- ordered Ga0.5Al1.5O3 in No. 2: derived from the RPA on the volume (on r²SCAN's orbitals) density (RPA) 4.23 g/cm^3
- V3BaNS4 in No. 12: r2SCAN meta-GGA largest atomic magnetic moment 1.55 μ_B, saturation magnetisation μ_0M_s 0.00 T, spin polarization ratio at the Fermi energy (absolute value) 0.00 %, energy by which FM order is favored over the best competing order -29 meV per magnetic atom
- ReTe2Cl12 in No. 2: r²SCAN+rVV10 heat of formation -0.85 eV/atom
- Al2ScYO6 in No. 31: r2SCAN meta-GGA bulk elastic modulus 219 GPa